DFT results

At the PBE+rVV10L level, a 2D sheet of SnZrTe4 (+1% biaxial strain in its plane) shows a work function of 5.34 eV.
According to GGA-PBE, La2Au3Sb (space group Pmm2) (+1% biaxial strain in the (001) plane) has a largest Sb–ligand distance in the first coordination shell of 2.774 Å and a strain along the (001) plane normal of -0.900 %.
According to r²SCAN, Mg2ZnO3 (space group P-3m1) has a lattice parameter along the a axis of 2.991 Å, a c-axis lattice parameter of 14.61 Å, a ρ of 4.751 g cm⁻³, an average nearest-neighbor distance of 2.105 Å, a minimum distance from O to its nearest neighbors of 2.095 Å and a largest O–ligand distance in the first coordination shell of 2.135 Å.
At the GGA-PBEsol level, HfZrTi2O8 (space group I-4) shows a lattice parameter along the a axis of 4.937 Å, a c-axis lattice parameter of 10.37 Å, a ρ of 6.485 g cm⁻³ and an average nearest-neighbor distance of 1.894 Å.